formula  system  theory  remark  result
a-Ga₂O₃  one triplet O2 molecule, site of lowest insertion energy in one supercell, nearest atom of the unperturbed glass 2.08 Å from its center, tightest contact O–O 2.57 Å, thermal motion neglected  r2SCAN+rVV10  a learned potential made the glass; the search can miss sites where the gas takes an electron or reacts  net charge of the molecule from Bader analysis -0.08 e; spin moment on the molecule normalized to the free-molecule value 0.96; intramolecular bond distance 1.222 Å; maximum atomic displacement of the glass 0.50 Å; strain energy E_strain of the host glass 0.39 eV
Rh at the Σ11 (332)[1-10] symmetric tilt grain boundary in bcc Mo  solute swapped for a Mo atom 1.9 Å from the plane of the boundary, one per 0.93 nm² of boundary area  DFT (r2SCAN)  this method missed its lab check  E_seg relative to a substitutional site in bulk Mo (negative if bound) -1.28 eV